Computed values

| formula | symmetry | theory | result |
|---|---|---|---|
| La4Ir2Pd | C2/m | r2SCAN | Im ε_inter at ħω = 0.5 eV 31; Im ε_inter at ħω = 0.75 eV 26; Im ε_inter at ħω = 1 eV 28; Im ε_inter at ħω = 1.25 eV 24; Im ε_inter at ħω = 1.5 eV 19; Im ε_inter at ħω = 2 eV 12 |
| MgPd₆P | R3̄, #148 | r2SCAN | Im ε_inter at ħω = 0.5 eV 50; Im ε_inter at ħω = 0.75 eV 25; Im ε_inter at ħω = 1 eV 17; Im ε_inter at ħω = 1.25 eV 19; Im ε_inter at ħω = 1.5 eV 19; Im ε_inter at ħω = 2 eV 15 |
| CaNi₂CuGa₄ | R3̄m, #166 | r2SCAN | Im ε_inter at ħω = 3 eV 11; Im ε_inter at ħω = 5 eV 11 |
| Mg₂Ni₃Si₅ | Cmc2₁, #36 | r2SCAN | Im ε_inter at ħω = 0.5 eV 63; Im ε_inter at ħω = 0.75 eV 49; Im ε_inter at ħω = 1 eV 34; Im ε_inter at ħω = 1.25 eV 30; Im ε_inter at ħω = 1.5 eV 26; Im ε_inter at ħω = 2 eV 20 |
| Au4In | C2/m | r2SCAN | Im ε_inter at ħω = 3 eV 7.3; Im ε_inter at ħω = 5 eV 4.7 |
| Li₂IrPdN | P4/mmm, #123 | r2SCAN | Im ε_inter at ħω = 3 eV 9.1; Im ε_inter at ħω = 5 eV 3.3 |
| Mn₃Sn₂Se₂ | R3̄m, #166 | r2SCAN | Im ε_inter at ħω = 3 eV 12; Im ε_inter at ħω = 5 eV 8.0 |
| Ag₂Au₄Zn₅ | P2/m, #10 | r2SCAN | Im ε_inter at ħω = 0.5 eV 109; Im ε_inter at ħω = 0.75 eV 82; Im ε_inter at ħω = 1 eV 51; Im ε_inter at ħω = 1.25 eV 33; Im ε_inter at ħω = 1.5 eV 29; Im ε_inter at ħω = 2 eV 15 |
| FeNi2Rh | I-4m2 | r2SCAN | Im ε_inter at ħω = 3 eV 16; Im ε_inter at ħω = 5 eV 6.0 |
| Zr₃Pt₂In₃ | P6̄2m, #189 | r2SCAN | Im ε_inter at ħω = 3 eV 14; Im ε_inter at ħω = 5 eV 10 |
| Sc₈Ge₃Se₄S | R3̄m, #166 | r2SCAN | Im ε_inter at ħω = 3 eV 8.9; Im ε_inter at ħω = 5 eV 7.3 |
| AgBi₂TeS₃ | R3̄m, #166 | r²SCAN+rVV10 | Im ε_inter at ħω = 0.5 eV 22; Im ε_inter at ħω = 0.75 eV 9.2; Im ε_inter at ħω = 1 eV 4.2; Im ε_inter at ħω = 1.25 eV 4.8; Im ε_inter at ħω = 1.5 eV 3.9; Im ε_inter at ħω = 2 eV 4.1 |
| Mg3Ru2PdSn3 | P-62m | r2SCAN | Im ε_inter at ħω = 0.5 eV 53; Im ε_inter at ħω = 0.75 eV 65; Im ε_inter at ħω = 1 eV 30; Im ε_inter at ħω = 1.25 eV 18; Im ε_inter at ħω = 1.5 eV 18; Im ε_inter at ħω = 2 eV 14 |
| ScHf₂Zr | Imm2, #44 | r2SCAN | Im ε_inter at ħω = 0.5 eV 54; Im ε_inter at ħω = 0.75 eV 50; Im ε_inter at ħω = 1 eV 38; Im ε_inter at ħω = 1.25 eV 27; Im ε_inter at ħω = 1.5 eV 23; Im ε_inter at ħω = 2 eV 24 |
| LaSc₂Ge₄ | Immm, #71 | r2SCAN | Im ε_inter at ħω = 3 eV 17; Im ε_inter at ħω = 5 eV 10 |
| Sc₂Zn₁₆Ge | R3m, #160 | r2SCAN | Im ε_inter at ħω = 0.5 eV 84; Im ε_inter at ħω = 0.75 eV 61; Im ε_inter at ħω = 1 eV 49; Im ε_inter at ħω = 1.25 eV 36; Im ε_inter at ħω = 1.5 eV 32; Im ε_inter at ħω = 2 eV 30 |
| Zr₂AuGa₂ | C2/m, #12 | r2SCAN | Im ε_inter at ħω = 3 eV 13; Im ε_inter at ħω = 5 eV 11 |
| MgZr₃PdPt₂In₂ | Amm2, #38 | r2SCAN | Im ε_inter at ħω = 3 eV 13; Im ε_inter at ħω = 5 eV 9.6 |
| Ir3Ge7-type Mo₃Sb₇ | - | r2SCAN | Im ε_inter at ħω = 0.5 eV 22; Im ε_inter at ħω = 0.75 eV 8.9; Im ε_inter at ħω = 1 eV 6.3; Im ε_inter at ħω = 1.25 eV 9.1; Im ε_inter at ħω = 1.5 eV 7.4; Im ε_inter at ħω = 2 eV 20 |
| CaY₅Ag₄ | P4/mmm, #123 | r2SCAN | Im ε_inter at ħω = 3 eV 5.3; Im ε_inter at ħω = 5 eV 4.2 |
| Ta₂Nb₃Ru₃ | R3m, #160 | r2SCAN | Im ε_inter at ħω = 3 eV 25; Im ε_inter at ħω = 5 eV 16 |
| Sr4Ta3O10 | I4/mmm | r2SCAN | Im ε_inter at ħω = 3 eV 0.36; Im ε_inter at ħω = 5 eV 0.46 |
| CaYAu₆ | C2/m, #12 | r2SCAN | Im ε_inter at ħω = 0.5 eV 80; Im ε_inter at ħω = 0.75 eV 48; Im ε_inter at ħω = 1 eV 35; Im ε_inter at ħω = 1.25 eV 25; Im ε_inter at ħω = 1.5 eV 20; Im ε_inter at ħω = 2 eV 6.6 |
| Ca₆Mg₅Ag | Cmmm, #65 | r2SCAN | Im ε_inter at ħω = 3 eV 4.9; Im ε_inter at ħω = 5 eV 2.0 |
| TaWS4 | Cmm2 | r²SCAN+rVV10 | Im ε_inter at ħω = 3 eV 8.1; Im ε_inter at ħω = 5 eV 9.2 |
| LaRhPtIn | P3̄m1, #164 | r2SCAN | Im ε_inter at ħω = 0.5 eV 73; Im ε_inter at ħω = 0.75 eV 59; Im ε_inter at ħω = 1 eV 39; Im ε_inter at ħω = 1.25 eV 27; Im ε_inter at ħω = 1.5 eV 19; Im ε_inter at ħω = 2 eV 15 |
| Y2Ti2Ge2N | I4/mmm | r2SCAN | Im ε_inter at ħω = 3 eV 11; Im ε_inter at ħω = 5 eV 6.8 |
| RuPtGaAl | Pmmm, #47 | r2SCAN | Im ε_inter at ħω = 3 eV 14; Im ε_inter at ħω = 5 eV 8.2 |
| Sc₂Zr | R32, #155 | r2SCAN | Im ε_inter at ħω = 0.5 eV 53; Im ε_inter at ħω = 0.75 eV 42; Im ε_inter at ħω = 1 eV 25; Im ε_inter at ħω = 1.25 eV 24; Im ε_inter at ħω = 1.5 eV 23; Im ε_inter at ħω = 2 eV 24 |
| La9Mg5Ni4 | P4/mmm | r2SCAN | Im ε_inter at ħω = 3 eV 11; Im ε_inter at ħω = 5 eV 4.5 |
| SrAu4In4 | P42/nmc | r2SCAN | Im ε_inter at ħω = 3 eV 8.9; Im ε_inter at ħω = 5 eV 3.7 |
| LaYPd₂ | P2₁/m, #11 | r2SCAN | Im ε_inter at ħω = 0.5 eV 49; Im ε_inter at ħω = 0.75 eV 37; Im ε_inter at ħω = 1 eV 25; Im ε_inter at ħω = 1.25 eV 16; Im ε_inter at ħω = 1.5 eV 16; Im ε_inter at ħω = 2 eV 16 |